At the r2SCAN ΔSCF on r2SCAN+rVV10 geometries level, a C atom (bonded to N and 2 C) of intact adsorbed aniline on hydroxylated wurtzite ZnO(0001), with 5.6 bridging OH per nm² (coverage 0.92 per nm²) (remark: not checked against measurements; the slab has an unscreened polarization field; a bond of the surface opens) shows a shift in carbon 1s binding energy from that of carbon bonded to nitrogen and 2 carbon atoms in aniline vapour of -1.57 eV, an initial-state part of the C 1s shift (relative to C bonded to N and 2 C in gaseous aniline) of -0.09 eV and a final-state (screening) part of the C 1s shift (relative to C bonded to N and 2 C in gaseous aniline) of -1.48 eV. At the r2SCAN meta-GGA level, a defect pair of F at the O position and P at the Si position in Si2N2O (Cmc21, #36) (charge -2, atom: P with 2 N at 1.78 to 1.81 Å and 1 Si at 2.25 Å, part of the defect) shows a ground-state partial charge on phosphorus from Bader analysis of 0.66 e.